Simulation summary

La2TaNbSe8 (C2)
functional: DFT (PBEsol)
volume: 25.7 Å³ per atom

ceria (CeO2), -1% (001) biaxial strain
functional: LAK
energy relative to the unstrained cell: 3.999 meV/atom
mean in-plane stress, positive in tension: -4.015 GPa

Fr3CsPt2H4 (Amm2, #38)
functional: r2SCAN+SOC
volume: 27.3 Å³ per atom

LaBN2 (R-3m, #166), -1.5% (10-10) biaxial strain
functional: DFT (r2SCAN)
lattice constant a: 3.955 Å
lattice constant c: 14.80 Å
density: 4.479 g/cm³
mean distance to the nearest neighbour: 1.632 Å
shortest distance from B to its first shell of neighbours: 1.334 Å
longest distance from B to its first shell of neighbours: 1.334 Å

NaTaN2 (R-3m, #166)
functional: SCAN
volume: 11.8 Å³ per atom

ordered Ga0.75Al0.25N (R3m, #160), +1.6% axial strain along [11-20] at fixed cross-section
functional: DFT (PBEsol)
lowest optical phonon at the zone centre (negative if imaginary): 103.3 cm⁻¹

LaYSe2 (P4/mmm, #123)
functional: PET-OMAD-S (machine-learned potential)
volume: 25.2 Å³ per atom

LaNbSe4 (I41/a)
functional: DFT (PBEsol)
lowest optical phonon at the zone centre (negative if imaginary): 16.00 cm⁻¹

ordered HgS0.75Te0.25 (P3m1, #156)
functional: Stillinger-Weber (force field)
lowest optical phonon at the zone centre (negative if imaginary): 31.49 cm⁻¹

Mg3Cd2HgS6 (P3m1, #156)
functional: PET-OMat-S (machine-learned potential)
bulk modulus: 53 GPa

CsGaSe2 (C2/c, #15)
functional: DFT-LDA
volume: 31.5 Å³ per atom

CsCuCdTe2 (Cmme)
functional: DFT (PBEsol)
remark: without LO-TO splitting
top optical phonon: 273 cm⁻¹